compound	case	method	remark	result
the reaction CH3C(CH3)N* → CH3C(CH2)N* + H* on Mo(110)	-	r²SCAN+rVV10//rev-vdW-DF2	not checked against measurements	energy change of the surface reaction, each species adsorbed on its own -0.76 eV
borophosphosilicate glass with three B and two P to 14 Si (modelled as Si28B6P4O75)	reaction P-O + H2O → P-OH + H-O of one molecule with one P-O bond, at one 1.58 Å bond picked for a low product, with the attacked P bonded to 4 O, and the leaving O to 1 P and 1 Si at an angle of 122° to the bond	PBE0-D3(BJ) on r²SCAN+rVV10 geometries	the same calculation in r2SCAN+rVV10 missed its lab check on reaction energies; the glass is a bond-switching model; other bonds change too	reaction energy relative to the gas-phase molecule and the pristine glass (negative = exothermic) -0.71 eV